Within r2SCAN meta-GGA, Ni₄PdPt₃ intermetallic (#139) is found to have an energy of formation of -0.10 eV/atom. Sn₄AuAgNi₄Pd₂ (#71) was studied in MACE-MPA-0 (machine-learned potential), where its energy of formation equals -0.15 eV/atom. Mg₂CdZnO₄ (magnesium cadmium zinc oxide) (#166) was studied in PBEsol+D3(BJ) (remark: doubtful: it includes the strain energy of another functional's geometry), where its energy of formation equals -2.03 eV/atom. HfTi₄S₁₀ (hafnium titanium sulfide) (#12) was studied in rMS-RPBEl (remark: doubtful: it includes the strain energy of another functional's geometry), where its energy of formation equals -1.28 eV/atom. Sn₂Zn₂P₃Sb (#5) was studied in SG4, where its energy of formation equals -0.08 eV/atom. Within DFT (PBEsol), GaAlSi₂O₆ (#157) is found to have an energy of formation of -2.55 eV/atom. NiCuSn₄ intermetallic (#123) was studied in TM, where its energy of formation equals -0.16 eV/atom. Ag₂Na₄BrCl₅ (#65) was studied in r2SCAN+D3(BJ)-ATM (remark: doubtful: it includes the strain energy of another functional's geometry), where its energy of formation equals -1.63 eV/atom. Within SG4, Hg₂Cd₃ZnSe₄Te₂ (#8) (remark: doubtful: it includes the strain energy of another functional's geometry) is found to have an energy of formation of -0.35 eV/atom. Ga₂CuAsS₂ (#119) was studied in r2SCAN meta-GGA, where its energy of formation equals -0.60 eV/atom. Al4P3As (R3m) was studied in PET-OMat-S (machine-learned potential), where its energy of formation equals -0.59 eV/atom. InGaAl₃Sb₅ (indium gallium aluminum antimonide) (#44) was studied in PET-OMAD-S (machine-learned potential), where its energy of formation equals -0.10 eV/atom. RbZn₄P₃ (rubidium zinc phosphide) (#166) was studied in DFT (PBEsol), where its energy of formation equals -0.28 eV/atom. Within optB88-vdW, Hf₃Sc₃Ru₄Ga₂ intermetallic (#139) (remark: doubtful: it includes the strain energy of another functional's geometry) is found to have an energy of formation of -0.72 eV/atom. CaPdO₃ (calcium palladium oxide) (#186) was studied in MS1, where its energy of formation equals -1.54 eV/atom. Within AM05, Sc₂MnRu₂Sn intermetallic (#164) (remark: doubtful: it includes the strain energy of another functional's geometry) is found to have an energy of formation of -0.33 eV/atom. Within PET-MAD-S 1.6+D3(BJ) (machine-learned potential), Zn₅MgS₃Se₃ (#156) is found to have an energy of formation of -1.05 eV/atom. AlCoCuNi (Pmmm) was studied in DFT-LDA (remark: doubtful: it includes the strain energy of another functional's geometry), where its energy of formation equals -0.30 eV/atom. Within r2SCAN+D3(BJ), Sr₄Te₂BrCl₃ (#8) is found to have an energy of formation of -2.52 eV/atom. SnLuSbTe₄ (#160) was studied in optPBE-vdW, where its energy of formation equals -0.60 eV/atom. NbAg₂LiSe₃S (#8) was studied in vdW-DF3-opt1, where its energy of formation equals -0.62 eV/atom. Within MACE-MPA-0 (machine-learned potential), MgCd₂Zn₃Se₆ (magnesium cadmium zinc selenide) (#156) is found to have an energy of formation of -0.76 eV/atom. Within DFT (PBEsol), InGe₂Sb (#122) is found to have an energy of formation of 0.11 eV/atom. Within r2SCAN meta-GGA, Mo₂Si (molybdenum silicide) (#140) is found to have an energy of formation of -0.32 eV/atom.